{"compound": "Cs3Li3Bi2", "space_group": "R-3m", "method": "DFT (PBEsol)", "calculated Eg [eV]": 0.70}
{"compound": "ZrGeO4", "space_group": "Cmmm", "method": "N12", "calculated Eg [eV]": 1.61}
{"compound": "Ta2Nb2AsP3", "space_group": "Cm", "method": "hybrid DFT (HSE06)", "calculated Eg [eV]": 0.00}
{"compound": "Al2CO", "space_group": "R-3m", "system": "+1.5% biaxial strain in the (10-10) plane", "method": "DFT (r2SCAN)", "calculated Eg [eV]": 1.00}
{"compound": "Pb-Au-Zn-Ga compound PbAu2ZnGa", "space_group": "P3m1", "method": "DFT (PBEsol)", "calculated Eg [eV]": 0.00}
{"compound": "lithium tetraselenophosphate (Li3PSe4)", "space_group": "I-42m", "method": "hybrid DFT (HSE06)", "calculated Eg [eV]": 2.98}
{"compound": "CaTi2Pt2", "space_group": "I4/mmm", "system": "on the lattice of CaZr2Pt2", "method": "DFT (r2SCAN)", "calculated Eg [eV]": 0.00}
{"compound": "HfPt3S8", "space_group": "P-3m1", "system": "+1.5% biaxial strain in the (0001) plane", "method": "GLLB-SC", "calculated Eg [eV]": 0.88}